Simulation summary

| Crystal | Symmetry | Method | Calculated bandgap energy [eV] |
|---|---|---|---|
| BaGa2As2 | No. 14 | G0W0 with spin-orbit coupling | 1.81 |
| CsAg3Te2 | No. 12 | r2SCAN+rVV10 | 0.69 |